First-principles data

Task: estimate the PBEsol on HSE06 geometries result for the (V_{Ga}–Al_{Ga}) defect complex in hexagonal gallium nitride (charge -2, spin 1/2, about C1 symmetry, nucleus: Ga with 4 N at 1.92 to 1.97 Å, 1.92 Å from the atom with the most spin) (remark: the isotropic part lacks core polarization).
Answer: isotropic ⁶⁹Ga hyperfine coupling a -76.2 MHz and axial ⁶⁹Ga hyperfine coupling b (A∥ = a + 2b) 1.11 MHz

Task: estimate the PBEsol on HSE06 geometries result for the (N_{O}–Ga_{Zn}) defect complex in IGZO (space group P2/m, #10) (Ga and Zn ordered in rows, charge +1, spin 1/2, on the O site with 2 Ga and 2 Zn at a mean 2.03 Å, about Cs symmetry, nucleus: Ga with 4 O at 1.87 to 2.17 Å and 1 N at 1.96 Å, 1.96 Å from the atom with the most spin, mean of 2 alike) (remark: the isotropic part lacks core polarization).
Answer: isotropic ⁶⁹Ga hyperfine coupling a -95.8 MHz and axial ⁶⁹Ga hyperfine coupling b (A∥ = a + 2b) -0.93 MHz

Q: What does PBEsol on HSE06 geometries give for C on O's site in beta-Ga2O3 (space group C2/m) (charge +3, spin 1/2, on the O site with 3 Ga at a mean 1.91 Å, about C1 symmetry, nucleus: Ga with 3 O at 1.81 to 1.86 Å and 1 C at 2.01 Å, 2.01 Å from the atom with the most spin) (remark: this charge is never the stable one; the isotropic part lacks core polarization)?
A: The isotropic ⁶⁹Ga hyperfine coupling a is 79.4 MHz and the axial ⁶⁹Ga hyperfine coupling b (A∥ = a + 2b) is 15.2 MHz.

Task: estimate the r2SCAN on HSE06 geometries result for a vacancy of As next to interstitial H in zinc-blende GaAs (space group F-43m) (charge -1, spin 1/2, about C1 symmetry, nucleus: Ga with 3 As at 2.49 to 2.67 Å, 1 Ga at 2.73 Å and 1 H at 2.77 Å, 3.62 Å from the atom with the most spin) (remark: this charge is never the stable one; rough, as it's sensitive to the k-mesh; the isotropic part lacks core polarization; in a test radical the isotropic part was over 25% off the all-electron value).
Answer: isotropic ⁶⁹Ga hyperfine coupling a 323 MHz and axial ⁶⁹Ga hyperfine coupling b (A∥ = a + 2b) 6.62 MHz